First-principles data

| Crystal | Symmetry | Case | Method | Result |
|---|---|---|---|---|
| Cu3AgSb4 | Cm, no. 8 | - | DFT-PBEsol | mean Ag–neighbor distance (9 nearest neighbors) 2.832 Å; mean Cu–neighbor distance (9 nearest neighbors) 2.792 Å |
| Zr2W2C3 | R-3m | Mo substituting for W, 1 in 8 | DFT-PBEsol | substitution energy E_sub -0.11 eV |